Mn in an interstitial position in zinc-blende GaAs (space group F-43m, No. 216) was studied in r²SCAN, where its shortest Mn–As bond length, q = +2 equals 2.51 Å and its shortest Mn–As bond length, q = +1 equals 2.40 Å. Within rev-vdW-DF2//r2SCAN+rVV10, the reaction Ru(EtCp)2 → Ru(EtCp)* + EtCp* (Ru(EtCp)2 = bis(ethylcyclopentadienyl)ruthenium) on bare Cu(111) (0.88 nm² cell) (remark: r2SCAN+rVV10 missed its lab check on barriers; from a constrained structure, not a true saddle) is found to have an activation barrier from the adsorbed state of 0.98 eV and an apparent activation energy relative to the separated reactants of 0.10 eV. oxygen vacancy (V_O) in a-Ga2O3 (180-atom supercell, sample 3, EF at the CBM, referenced to ½O2) was studied in DD-PBE0 (remark: a learned potential made the glass; not checked against measurements), where its E_form,min + E_mig (long-range), charge +2 equals 6.18 eV. the Cl–Xe pair (neutral atoms, isolated) (lowest-lying state found, classical elastic scattering, repulsive part of the interaction, vs. relative kinetic energy) was studied in scalar-relativistic MP2 (remark: not checked against measurements), where its transport cross section at 100 eV equals 4.90 Å², its transport cross section at 300 eV equals 2.89 Å² and its transport cross section at 1000 eV equals 1.42 Å². Within PBE0-D3(BJ)/SMD//B3LYP-D4 with no outer waters, the ligand-exchange equilibrium [SiO(OH)3]⁻ + C2H5NO2 ⇌ [Si(C2H3NO2)(OH)3]⁻ + H2O in water (ligand, in any protonation state: acetohydroxamate) (remark: not checked against measurements, and ωB97M-V/SMD's mean absolute error on binding constants is 8.1 log units) is found to have a log K at 25 °C of 3.3. Within PBEsol ΔSCF on r2SCAN+rVV10 geometries, a surface O atom (bonded to Ga and In, and to Ga of the adsorbate; 0.4 Å below the adsorbate-free surface's top heavy atom) beside the adsorbed product of the step O-GaMe2* + H2O → O-GaMe(OH)* + CH4 (earlier: GaMe3 binds at O-H and loses Me as CH4) on non-crystalline InGaZnO4 carrying 6.9 OH per nm² of surface (areal coverage of 0.86 per square nanometer) (remark: its lab check passed, but had no case like this; one small patch, and a learned potential made the glass; the surface is metastable, as it has a lower form; the product may have lower forms) is found to have an O 1s BE (vs. E_vac of the adsorbate-free surface, one-point calibration to experiment) of 535.11 eV and an O 1s core-level shift with respect to the substrate line of 0.47 eV. Within binary-encounter-Bethe (BEB) theory on Hartree-Fock orbitals with an ωB97M-V threshold, gaseous Mo(iPr)Cl5 (name: pentachloro(isopropyl)molybdenum) (remark: not checked against measurements; Hartree-Fock's electronic state may differ from DFT's) is found to have a maximum total electron-impact ionization cross section of 26.8 Å² and an electron energy E_max at peak ionization cross section of 74 eV. Within rev-vdW-DF2, subsurface N_i beneath Al/Sc-terminated Al3Sc(111) (N coverage 4.6 atoms/nm² (4 per cell), most weakly bound atom at its most stable site 2.15–4.3 Å below the surface, the rest staying adsorbed) is found to have a largest shift in a host atom's position caused by all nitrogen atoms in the cell of 0.72 Å and an energy cost of the host-lattice distortion caused by all N atoms in the cell together of 1.14 eV. Within ωB97M-V//r2SCAN+rVV10, the reaction OH* + PhCOOH → C7H5O2* + H2O (PhCOOH = benzoic acid) on non-crystalline HfO2 with 6.7 surface OH groups per square nanometer (surface cell area 1.19 nm²) (remark: not checked against measurements; one patch of a glass that a learned potential made) is found to have a reaction energy with the products still adsorbed, referenced to the separated reactants of -1.67 eV and an energy of the separated products relative to the separated reactants, with surface annealing of -0.74 eV. Within transition-state theory on rev-vdW-DF2//r2SCAN+rVV10 (no better than guessing on published processes), the initial uptake of HfCl4 after the inhibitor pyridine (100 Pa; a full layer wherever it stays) on pair of bare Cu(111) and, as its reference, amorphous TiO2 with 4.1 OH/nm² (P_prec = 10 Pa) (remark: this method missed its lab check on sticking probabilities; first steps on ideal surfaces, not a film's selectivity; one patch of a glass that a learned potential made; the limits are for a further step that takes 1 s or no time; this approach missed its lab check on selectivity; uptake on Cu(111) is rough; uptake on TiO2 may be too high) is found to have a lower limit of log10 of the uptake-rate ratio Cu(111)/TiO2 at 150 °C of -8.8, a lower limit of log10 of the uptake-rate ratio Cu(111)/TiO2 at 250 °C of -10.2, a lower limit of log10 of the uptake-rate ratio Cu(111)/TiO2 at 350 °C of -11.1, an upper limit of log10(R_Cu(111)/R_TiO2) for uptake at 150 °C of 0.0, an upper limit of log10(R_Cu(111)/R_TiO2) for uptake at 250 °C of 0.0 and an upper limit of log10(R_Cu(111)/R_TiO2) for uptake at 350 °C of -0.1. Within r2SCAN+rVV10, wurtzite-type AlN with boron on 8.33% of the cation sites, filling adjoining basal planes sequentially (stress-free Al44B4N48 supercell, coherent polarization reversal via the layered hexagonal structure) (remark: not checked against measurements) is found to have a polarization switching barrier of 289.1 meV per formula unit and an energy of the switched state relative to the initial state, with the dopant sites unchanged of -0.1 meV per formula unit. Substitutional Sn on the Sc site in monoclinic ScAl7N8 (space group Cm, No. 8) (ordered phase of the alloy) was studied in r²SCAN (remark: this charge state isn't settled), where its net atomic charge of Sn from Bader analysis, defect charge state +1 equals 2.07 e and its net atomic charge of Sn from Bader analysis, defect charge state -1 equals 1.06 e. the second transition state in the aqueous cleavage of the Si-N bond of Si(NH2)2-NH in the ring Si(NH2)2NH(SiH2NH)2 (a cluster model of silicon nitride) by water (helped by H3PO4) (3 further explicit waters, etchant at 1 mol/L, associative path; at this point: 2 H transfers) was studied in ωB97M-V/SMD//B3LYP-D4, where its WBI of the Si–N bond to the leaving group equals 0.78, its intrinsic atomic orbital partial charge on the central silicon atom equals 1.71 e and its IAO charge on the leaving N equals -1.18 e. Within r2SCAN-D4/SMD//B3LYP-D4 with 12 explicit outer waters, the aqueous equilibrium [Cd(H2O)7]²⁺ + H2PO4⁻ ⇌ [Cd(H2PO4)(H2O)5]⁺ + 2 H2O (ligand, in any protonation state: phosphate) (remark: the same calculation in ωB97M-V/SMD missed its lab check; the method's mean absolute error on like measurements is 1.9 log units) is found to have a lg K for complex formation at 25 °C of 2.5. gaseous P(NMe2) (name: (dimethylamido)phosphorus) was studied in ωB97M-V//ωB97X-D3(BJ), where its ΔE for cation relaxation from the neutral equilibrium structure equals -0.08 eV and its anion relaxation energy (E_relaxed − E_neutral geometry) equals -0.13 eV. Within PBEsol on HSE06 geometries, a pair made of substitutional C on the Al site and an Al vacancy in corundum (Al2O3) (charge +1, spin 3/2, about C1 symmetry, nucleus: O with 3 Al at 1.87 to 1.98 Å, with the most spin) (remark: a state with opposed spins is lower; the ground state is unsure) is found to have an isotropic hyperfine parameter a for ¹⁷O of -8.60 MHz, an anisotropic part b of the ¹⁷O hyperfine interaction (A∥ = a_iso + 2b) of -28.9 MHz, an oxygen-17 quadrupole coupling constant (QCC) of -7.90 MHz and a spin-up minus spin-down electron count in the atom's Voronoi cell of 0.571 electrons.